Calculated properties

We ran rigid-ion Morse (force field) on tetragonal ordered Ba0.8Sr0.2O (I4/m, no. 87) and found that its bulk elastic modulus is 60 GPa. We ran MACE-MPA-0 (machine-learned potential) on tetragonal Ni2 Si3 Zr1 (I4/mmm, no. 139) and found that its formation energy from the elements is -0.68 eV atom⁻¹. When monoclinic Ni2 Pd1 Pt1 Si4 Zr4 (Pm, no. 6) is calculated with MACE-MPA-0 (machine-learned potential), the volume per atom is 17.7 Å^3/atom. We ran HISS on orthorhombic As2 Fr9 Sb1 (Immm, no. 71) and found that its computed energy band gap is 0.49 eV. When rhombohedral Co2 Cu3 Pt2 (R3m, no. 160) is calculated with DFT-PBEsol, the formation energy from the elements is 0.05 eV atom⁻¹. We ran GW (G₀W₀@HSE06) on monoclinic In1 S2 Sb3 Te4 (Pm, no. 6) (+2% biaxial strain parallel to (001)) and found that its computed energy band gap is 0.54 eV. When B11 TiAg (P4/nmm, no. 129) is calculated with DFT-HSE06, the N(E) within ~0.2 eV of EF is 0.243 states/eV per atom. When tetragonal Ge3 Ti4 V1 (I4/mcm, no. 140) (+2.4% uniaxial deformation along [110], cell otherwise fixed) is calculated with PET-OMAD-S (machine-learned potential), the energy relative to the unstrained structure is 7.234 meV/atom and the uniaxial stress (tension positive) is 6.213 GPa.